* Sn₂SiGe₃ [P3m1, No. 156]: DFT (r2SCAN) formation energy 0.10 eV/atom
* Cd₂BiAsS₆ [P3̄1m, No. 162], P3̄1m ordering, 33% unlike pairs: DFT (LDA) (remark: doubtful: it includes the strain energy of another functional's geometry) formation energy -0.27 eV/atom
* SmPd₂Al₂ [I4/mmm, No. 139]: SevenNet-0 (machine-learned potential) (remark: doubtful: it relaxed to a cell whose proportions differ from the given one's by over 8%) formation energy -0.88 eV/atom
* In₃GaAs₃Bi [Amm2, No. 38]: PW91 formation energy -0.14 eV/atom
* Mo₆Cr₇ [R3̄m, No. 166]: DFT-PBEsol (remark: doubtful: it includes the strain energy of another functional's geometry) formation energy 0.10 eV/atom
* Eu₂SrWO₆ [I4/m, No. 87]: PBE+U formation energy -2.93 eV/atom
* AgCoSn [I4/mmm, No. 139]: DFT (r2SCAN) (remark: doubtful) formation energy 0.28 eV/atom
* BaEuTi₂O₆ [I4̄2m, No. 121]: DFT (LDA) formation energy -3.53 eV/atom
* Ga₃Al₂Sb₂As₃ [R3m, No. 160]: MACE-MPA-0 (machine-learned potential) formation energy -0.25 eV/atom
* Nb5C2N3 [R-3m]: PET-OMat-S (machine-learned potential) formation energy -0.79 eV/atom
* YCoGe₂O₇ [Cmme, No. 67]: PBE+U formation energy -2.35 eV/atom
* BaSrTi₂S₆ [P4/mmm, No. 123]: DFT-PBEsol (remark: doubtful: it includes the strain energy of another functional's geometry) formation energy -1.64 eV/atom